Computed values

r2SCAN+rVV10 gives the reaction OH* + NH3 → NH2* + H2O (surface group's replacement) on hydroxylated m-HfO<sub>2</sub>(-111) with 2.3 terminal and 2.3 bridging OH per nm² (1.31 nm² surface cell) (remark: not checked against measurements) an adsorption energy before reaction (negative if bound) of -1.49 eV, a reaction energy (from the separated reactants to the separated products) of 0.76 eV, a reaction energy (from the separated reactants to the separated products, at the best site found) of 0.54 eV, a reaction energy (from the separated reactants to the adsorbed products, before desorption) of -0.14 eV and a desorption energy of the gaseous product of 0.90 eV.
rev-vdW-DF2//r2SCAN+rVV10 gives the reaction C2H2(g) → C2H2* (addition to dangling bonds; one C atom bonds to each site) at two neighbouring rebonded atoms at a step's foot (bare Si and bare Si) on clean Si(001)-2×1 with rebonded SB steps (4.73 nm² cell) (remark: not checked against measurements; a structure isn't fully relaxed; its electronic state is in doubt; the steps were kept buckled, though a level form with spins is lower in some methods; the surface has already gained unpaired spins) an adsorption energy before reaction (negative if bound) of -2.81 eV.
HSE06-D3(BJ)//r2SCAN+rVV10 predicts that the etch step (*O)3Si(OH) + HF(g) → (*O)2SiF(OH) + *OH (HF breaking the Si-O back bond, with a neighbouring group of the surface as the proton's relay) on amorphous SiO<sub>2</sub> with a free OH density of 1.4 nm⁻² (Si site, reactant r(Si-O) = 1.62, 1.64, 1.64, 1.66 Å, rupture of the 1.64 Å bond, A<sub>cell</sub> = 1.45 nm²) (remark: not checked against measurements; one patch of a glass that a learned potential made; one site of one small amorphous model; the surface is metastable, as it has a lower form) has an adsorption energy before reaction (negative if bound) of -0.58 eV and a reaction energy (from the separated reactants to the product, at the best site found) of -2.21 eV.
RPBE//r2SCAN+rVV10 predicts that the etch step CF3I(g) → CF3 (on 1 In) + I (on 1 As) (CF3I breaking its C-I bond) on adsorbate-free InAs(110) (surface unit cell of 1.57 nm²) (remark: not checked against measurements) has an adsorption energy before reaction (negative if bound) of 0.02 eV and a reaction energy (from the separated reactants to the product) of 0.11 eV.
ωB97M-V//r2SCAN+rVV10 gives the ligand transfer F* + TiCl4 → Cl* + TiFCl3, which hands Cl to a top Al atom (originally bonded to 6 F; already with 2 Cl in place of as many F) on α-AlF<sub>3</sub>(01-12), six-coordinated site (surface unit cell of 1.92 nm²) (remark: not checked against measurements) an adsorption energy before reaction (negative if bound) of -1.55 eV.
r2SCAN+rVV10 predicts that the reaction TiCl4 → TiCl3* + Cl* (dissociative adsorption) on bare monoclinic-phase ZrO<sub>2</sub>(-111) (1.33 nm² surface cell) (remark: not checked against measurements) has an adsorption energy before reaction (negative if bound) of -3.05 eV, a reaction energy (from the separated reactants to the product) of -3.02 eV and a reaction energy (from the separated reactants to the product, at the best site found) of -3.11 eV.
r2SCAN+rVV10 gives the ligand transfer F* + SiBr(CH3)3 → Br* + SiF(CH3)3, which hands Br to a top Ga atom (originally bonded to 3 F and 2 O) on (010) surface of fluorinated β-Ga<sub>2</sub>O<sub>3</sub>, 11.6 F atoms/nm² (surface unit cell of 1.37 nm²) (remark: not checked against measurements; the surface is metastable, as it has a lower form) an adsorption energy before reaction (negative if bound) of -1.09 eV, a reaction energy (from the separated reactants to the adsorbed products, before desorption) of -1.47 eV and a reaction energy (from the separated reactants to the separated products, in the surface's lowest form found) of -1.01 eV.
rev-vdW-DF2//r2SCAN+rVV10 predicts that the reaction PH3(g) → PH2* + H* (dissociative adsorption) at the two atoms of one dimer (bare C and bare C) on 2×1-reconstructed diamond(001) surface, otherwise fully H-terminated (surface cell area 1.01 nm²) (remark: not checked against measurements) has an adsorption energy before reaction (negative if bound) of -0.22 eV and a reaction energy (from the separated reactants to the product) of -2.99 eV.
ωB97M-V//r2SCAN+rVV10 predicts that the reaction O-H* + Si2Cl6 → O-Si(SiCl3)Cl2* + HCl (first ligand exchange; SiCl3 = trichlorosilyl) on hydroxylated bixbyite In<sub>2</sub>O<sub>3</sub>(111) (3.4 bridging OH nm⁻²) (surface cell area 1.78 nm²) (remark: not checked against measurements; a more strongly bound state lies off this path) has an adsorption energy before reaction (negative if bound) of -1.68 eV.
RPBE//r2SCAN+rVV10 gives the etch step (*Ge)2(*GeH)Ge(SH) + HCl(g) → (*Ge)2(*GeH)GeCl + H2S(g) (HCl replacing SH) on Ge(100)-(2×1) fully covered by SH–Ge–Ge–H dimers, all oriented the same way within the row (Ge with initial-state bonds to S at 2.27 Å and to Ge at 2.45, 2.46 and 2.51 Å, 2.27 Å bond cleaving, in a 1.28 nm² cell) (remark: not checked against measurements) an adsorption energy before reaction (negative if bound) of -0.02 eV, a reaction energy (from the separated reactants to the separated products) of -0.22 eV, a reaction energy (from the separated reactants to the adsorbed products, before desorption) of -0.13 eV and a desorption energy of the gaseous product of -0.08 eV.
RPBE//r2SCAN+rVV10 predicts that the reaction Sb(CH3)3(g) → Sb(CH3)2* + CH3* (dissociative adsorption; Sb(CH3)2 goes to the As atom and CH3 to the Al atom) at two bonded surface atoms (bare Al and bare As) on clean AlAs(110) (1.36 nm² cell) (remark: not checked against measurements) has an adsorption energy before reaction (negative if bound) of -0.35 eV and a reaction energy (from the separated reactants to the product) of -0.49 eV.
HSE06-D3(BJ)//r2SCAN+rVV10 predicts that the reaction NH3(g) + Cl* → NH2* + HCl(g) (exchange with a surface group; the molecule's H atom bonds to the surface group's Cl atom, and the rest of the molecule stays on the surface) at a surface In atom on otherwise clean InN(10-10) surface (co-adsorbed H on an adjacent N, slab supercell with 1.61 nm² surface area per side) (remark: not checked against measurements) has an adsorption energy before reaction (negative if bound) of -1.71 eV and a reaction energy (from the separated reactants to the separated products) of 1.15 eV.
HSE06-D3(BJ)//r2SCAN+rVV10 with a CCSD(T) cluster correction gives the reaction N-H* + BEt3 → N-BEt2* + C2H6 (first ligand exchange) on β-Si<sub>3</sub>N<sub>4</sub>(0001) functionalized with 6.0 NH<sub>2</sub> and 6.0 NH per square nanometer (1.50 nm² surface cell) (remark: not checked against measurements) an adsorption energy before reaction (negative if bound) of -1.08 eV, a reaction energy (from the separated reactants to the separated products) of -1.60 eV, a reaction energy (from the separated reactants to the adsorbed products, before desorption) of -1.83 eV and a desorption energy of the gaseous product of 0.22 eV.
RPBE//r2SCAN+rVV10 predicts that the etch step *AlF2 + HCl(g) → *AlF2-Cl + H (on 1 O) (HCl splitting its H-Cl bond) on fluorinated α-Al<sub>2</sub>O<sub>3</sub>(0001) with 5.1 terminal F and 5.1 μ-F per nm² (1.37 nm² supercell) (remark: not checked against measurements) has an adsorption energy before reaction (negative if bound) of 0.14 eV and a reaction energy (from the separated reactants to the product) of 0.20 eV.
r2SCAN+rVV10 predicts that the etch step Cl2(g) → 2 Cl (together on the site's own Si), with the surface's Ge-Si (the named bond) and Si-Cl parted, and Ge-Cl formed (the first reaction of Cl2 near the Si-Ge back bond of (*Ge)(*Si)SiCl2; once the site has reacted with 1 Cl2) on Si0.5Ge0.5(100)-(2×1), with one Cl on each dimer atom (1.22 nm² cell) (remark: not checked against measurements; includes the strain of a crowded layer; one random arrangement of the alloy) has an adsorption energy before reaction (negative if bound) of -0.21 eV and a reaction energy (from the separated reactants to the product) of -2.21 eV.
RPBE//r2SCAN+rVV10 gives the reaction O-AlMe2* + H2O → O-AlMe(OH)* + CH4 (co-reactant's ligand exchange; following O-H* + AlMe3 → O-AlMe2* + CH4; the grafted Al is bonded to one O and one OH of the surface) on amorphous Ta2O5 with 4.7 OH per nm² (1.27 nm² cell) (remark: not checked against measurements; one patch of a glass that a learned potential made) an adsorption energy before reaction (negative if bound) of -0.28 eV, a reaction energy (from the separated reactants to the separated products) of -1.31 eV, a reaction energy (from the separated reactants to the separated products, at the best site found) of -1.46 eV, a reaction energy (from the separated reactants to the adsorbed products, before desorption) of -1.29 eV and a desorption energy of the gaseous product of -0.02 eV.
ωB97M-V//r2SCAN+rVV10 gives the ligand transfer F* + HI → I* + HF, which hands I to a top La atom (originally bonded to 9 F) on LaF<sub>3</sub> (0001) (surface unit cell of 1.33 nm²) (remark: not checked against measurements; other bonds change too) an adsorption energy before reaction (negative if bound) of -0.28 eV, a reaction energy (from the separated reactants to the separated products) of -0.23 eV, a reaction energy (from the separated reactants to the adsorbed products, before desorption) of -0.72 eV and a desorption energy of the gaseous product of 0.49 eV.
HSE06-D3(BJ)//r2SCAN+rVV10 gives the reaction GaCl3(g) + NH2* → NH(GaCl2)* + HCl(g) (exchange with a surface group; the two bonds swap partners) at a surface Ga atom on otherwise clean GaN(10-10) surface (co-adsorbed H on an adjacent N, slab supercell with 1.32 nm² surface area per side) (remark: not checked against measurements) an adsorption energy before reaction (negative if bound) of -3.02 eV.
HSE06-D3(BJ)//r2SCAN+rVV10 gives the reaction OH* + H2S → SH* + H2O (surface group's replacement) on wurtzite ZnO(0001) with a bridging hydroxyl coverage of 5.6 OH/nm² (surface cell area 1.08 nm²) (remark: not checked against measurements; the polar slab has an unscreened field) an adsorption energy before reaction (negative if bound) of -0.43 eV and a reaction energy (from the separated reactants to the separated products, at the best site found) of -0.84 eV.
RPBE//r2SCAN+rVV10 gives the etch step CCl4(g) → CCl3 (on 2 Al) + Cl (on 1 Al), where the CCl3 is held only through its Cl, with no bond from its C to the surface (CCl4 breaking its C-Cl bond) on adsorbate-free AlN(10-10) (0.93 nm² supercell) (remark: not checked against measurements) an adsorption energy before reaction (negative if bound) of -0.07 eV.
r2SCAN+rVV10 gives the reaction O-H* + SiH2Cl2 → O-SiH2Cl* + HCl (first ligand exchange) on amorphous InGaZnO<sub>4</sub> with a surface OH density of 6.9 nm⁻² (1.16 nm² surface cell) (remark: not checked against measurements; one patch of a glass that a learned potential made) an adsorption energy before reaction (negative if bound) of -1.11 eV, a reaction energy (from the separated reactants to the separated products) of -0.42 eV, a reaction energy (from the separated reactants to the separated products, at the best site found) of -0.66 eV, a reaction energy (from the separated reactants to the adsorbed products, before desorption) of -0.97 eV and a desorption energy of the gaseous product of 0.55 eV.
rev-vdW-DF2//r2SCAN+rVV10 gives the reaction SiMe3(NMe2) → SiMe3* + NMe2* (dissociative adsorption) on uncovered Co(0001) surface (surface cell area 0.84 nm²) (remark: not checked against measurements) an adsorption energy before reaction (negative if bound) of -0.84 eV and a reaction energy (from the separated reactants to the product) of -0.95 eV.
HSE06-D3(BJ)//r2SCAN+rVV10 predicts that the reaction AsH2C(CH3)3(g) + CH3* → AsHC(CH3)3* + CH4(g) (exchange with a surface group; the molecule's H atom bonds to the surface group's C atom, and the rest of the molecule stays on the surface) at a surface Ga atom on otherwise clean GaAs(110) surface (co-adsorbed H on an adjacent As, slab supercell with 1.35 nm² surface area per side) (remark: not checked against measurements) has an adsorption energy before reaction (negative if bound) of -1.36 eV, a reaction energy (from the separated reactants to the separated products) of -1.07 eV, a reaction energy (from the separated reactants to the separated products, at the best site found) of -1.16 eV, a reaction energy (from the separated reactants to the adsorbed products, before desorption) of -1.33 eV and a desorption energy of the gaseous product of 0.26 eV.
HSE06-D3(BJ)//r2SCAN+rVV10 gives the etch step (*O)2Si(OH)2 + H2O(g) → (*O)Si(OH)3 + *OH (H2O breaking the Si-O back bond; once the site has reacted with 1 H2O) on amorphous Si<sub>2</sub>N<sub>2</sub>O with 1.7 × 10¹⁴ NH<sub>2</sub>/cm², 3.4 × 10¹⁴ OH/cm² and 3.4 × 10¹⁴ NH/cm² (Si site, reactant r(Si-O) = 1.60, 1.63, 1.63, 1.63 Å, rupture of the 1.60 Å bond, A<sub>cell</sub> = 1.18 nm²) (remark: not checked against measurements; one patch of a glass that a learned potential made; one site of one small amorphous model; the surface is metastable, as it has a lower form) an adsorption energy before reaction (negative if bound) of -0.75 eV and a reaction energy (from the separated reactants to the product, at the best site found) of -0.96 eV.